Simulation summary

| Crystal | Symmetry | System | Theory | Isotropic HFCC for ¹³C [MHz] | Anisotropic ¹³C HFC A<sub>aniso</sub> (A∥ = A<sub>iso</sub> + 2A_aniso) [MHz] | Local spin population from Voronoi analysis [electrons] | l = 0 projected spin population in the atom's PAW sphere [electrons] | Site-projected net spin of p character (PAW sphere) [electrons] |
|---|---|---|---|---|---|---|---|---|
| 4H-silicon carbide | P6<sub>3</sub>mc | Be dopant on a C site (Be<sub>C</sub>), 4H polytype, charge +3, spin 1/2, on the quasi-cubic site of C, about C1 symmetry, nucleus: C with 4 Si at 1.85 to 1.89 Å, 1.85 Å from the atom with the most spin | HSE06 | 19.3 | 4.12 | 0.042 | 0.003 | 0.019 |
| cubic diamond (carbon) | - | Sn-vacancy complex (Sn<sub>C</sub>–V<sub>C</sub>), charge 0, spin 1, about D3d symmetry, nucleus: C with 4 C at 1.51 to 1.55 Å, 1.51 Å from the atom with the most spin, mean of 6 alike | HSE06 | -4.86 | 0.43 | -0.001 | -0.001 | -0.004 |